DFT results

diamond cubic Si [Fd-3m], interstitial N next to interstitial O, charge +1, Cs symmetry, local vibrational mode: the 3rd highest of 6 by PBEsol at r2SCAN's lattice => harmonic frequency calculated in the 64-atom host supercell with one k-point 701 1/cm
β-Si3N4(0001) surface terminated with 6.0 NH2 and 6.0 NH per nm², band of the symmetric N-H stretch of weakly hydrogen-bonded NH2 bonded to Si (2 modes per cell) at the reacting site after the step N-MoF5* + N2H4 → N-MoF4(NHNH2)* + HF (earlier: MoF6 binds at N-H and loses F as HF; one surface proton had also moved), 1.5 nm² supercell by r2SCAN+rVV10 (remark: such values missed their lab check in r2SCAN+rVV10; the product may have lower forms) => intensity-weighted average harmonic wavenumber 3500 1/cm, harmonic wavenumber ν̃ of the deuterated analogue (D instead of H) 2530 1/cm